Computed values

compound & case & method & remark & IR intensity per cell with the field normal to the surface [km/mol] \\
\hline
clean Si(001)-2×1 & band of the Ge-H stretch of GeH bonded to three Si (one mode per cell) at the reacting site after the step GeH4(g) → GeH3* + H* (at neighbouring atoms of two dimers in one row (bare Ge and bare Ge)), 2.4 nm² cell & r2SCAN+rVV10 & not checked against measurements; this method's intensities are noisy on Si and Ge, and weak ones by twofold or more; the product may have lower forms & 16 \\